## Cu$_{3}$NTi$_{3}$ (Fd-3m)
DFT (r2SCAN) results
site moments (Ti): 0.11 μB

## Pu$_{2}$S$_{6}$Tl (Immm)
DFT (r2SCAN) results
site moments (Pu): 4.43 μB

## BaMgO$_{6}$SrTa (F-43m)
DFT (r2SCAN) results
site moments (O): 0.17 μB

## I$_{5}$K$_{2}$U (Pnma)
r²SCAN+U results
site moments (U): 2.88 μB

## FeGa$_{2}$Rh$_{3}$ (P-3m1)
DFT (r2SCAN) results
site moments (Fe): 3.37 μB

## Rb2CuMnBr6 (I4/mmm)
r²SCAN+U+rVV10 results
site moments (Cu): -0.40 μB
site moments (Mn): 4.35 μB

## BiMnPa2O8 (I-4)
DFT (r2SCAN) results
site moments (Mn): 3.26 μB

## Ba$_{2}$MnO$_{6}$Rh (Fm-3m)
r²SCAN+U results
site moments (Mn): 3.23 μB
site moments (Rh): 1.07 μB
site moments (O): 0.13 μB

## CoO$_{6}$RhTe (P-31c)
r²SCAN+U results
site moments (Co): 2.69 μB
site moments (Rh): 0.43 μB
site moments (O): 0.10 μB

## CoFeSi (P6$_{3}$/mmc)
DFT (r2SCAN) results
site moments (Fe): 2.69 μB
site moments (Co): 0.79 μB
site moments (Si): -0.07 μB

## Cl$_{6}$CoCsPu (C2)
r²SCAN+U results
site moments (Co): -2.69 μB
site moments (Pu): 4.72 μB

## Ti2Fe3Ge (P63/mmc)
DFT (r2SCAN) results
site moments (Ti): -0.95 μB
site moments (Fe): 2.27 μB